We ran r2SCAN+rVV10 on GeSbSe (C2/m) and found that its magnetic moment is 0.00 μB per atom. When LiZrPd (P4/nmm) is calculated with BEEF-vdW, the magnetic moment is 0.00 μB per atom. We ran r2SCAN on Ba2Pt (Pnma) and found that its magnetic moment is 0.00 μB per atom. We ran r2SCAN on TaW2C (P4/nmm) and found that its magnetic moment is 0.00 μB per atom. We ran r2SCAN+rVV10 on RbLaSi2Te2O12 (C2) and found that its magnetic moment is 0.00 μB per atom. When LaIrO3 (Pnma) is calculated with r2SCAN, the magnetic moment is 0.00 μB per atom. We ran r2SCAN on Cu3Se2 (Imma) (remark: the magnetic order is undecided) and found that its magnetic moment is 0.04 μB per atom. We ran r2SCAN on AcW4Mo2N9 (Amm2) and found that its magnetic moment is 0.00 μB per atom. When CsCu4Sn2 (R-3m) is calculated with r2SCAN+rVV10, the magnetic moment is 0.00 μB per atom. When Ru4Ga3As3 (C222) is calculated with r2SCAN+rVV10, the magnetic moment is 0.00 μB per atom. When LaAlF6 (R-3m) is calculated with r2SCAN, the magnetic moment is 0.00 μB per atom. When Co6NbTe4 (P4/mmm) is calculated with r2SCAN, the magnetic moment is 0.00 μB per atom. When MnTe2 (Pnnm) is calculated with r2SCAN, the magnetic moment is 0.00 μB per atom. We ran r2SCAN on CsLi2Ti30Mo6N39 (P-3) and found that its magnetic moment is 0.00 μB per atom. When NaScSi2O6 pyroxene is calculated with PBEsol, the magnetic moment is 0.00 μB per atom. When rossite CaV2O6·4H2O is calculated with r2SCAN, the magnetic moment is 0.00 μB per atom. When NiRe2O6 (P42/mnm) is calculated with r2SCAN, the magnetic moment is 0.00 μB per atom. When Na3LaAs2 (P-3m1) is calculated with r2SCAN, the magnetic moment is 0.00 μB per atom. We ran r2SCAN on Mg9Hg8Br18 (P-3m1) and found that its magnetic moment is 0.00 μB per atom. When MgZnWO5 (C2/m) is calculated with r2SCAN, the magnetic moment is 0.00 μB per atom. We ran r2SCAN on Ni4Mn3ScTi8O24 (R3) (remark: the magnetic order is undecided) and found that its magnetic moment is 0.05 μB per atom. We ran r2SCAN on Cs12Pd5C10 (R-3) and found that its magnetic moment is 0.00 μB per atom. When BaY3Si8CN13 (P3) is calculated with r2SCAN0, the magnetic moment is 0.00 μB per atom. We ran HSEsol on Na20Ag3InGe8Se28 (P1) and found that its magnetic moment is 0.00 μB per atom. When KTi9NbGa26O5 (I4mm) is calculated with r2SCAN, the magnetic moment is 0.00 μB per atom. We ran r2SCAN+rVV10 on Tl2Ti2O7 (Fd-3m) and found that its magnetic moment is 0.00 μB per atom. We ran r2SCAN+U on Cs2NiW3O12 (R32) and found that its magnetic moment is 0.00 μB per atom. When TlCuGaO4 (P21/m) is calculated with r2SCAN (remark: the magnetic order is undecided), the magnetic moment is 0.00 μB per atom. When ScAlAs2 (I-42d) is calculated with HSE06+D3, the magnetic moment is 0.00 μB per atom. When Co2CuTe (P-3m1) is calculated with r2SCAN, the magnetic moment is 0.00 μB per atom. When Ni5ZnTe2 (I4/mmm) is calculated with r2SCAN (remark: the magnetic order is undecided), the magnetic moment is 0.00 μB per atom. We ran r2SCAN on SrNd2Os3Si9 (Fmm2) (remark: 4f moments left out) and found that its magnetic moment is 0.00 μB per atom.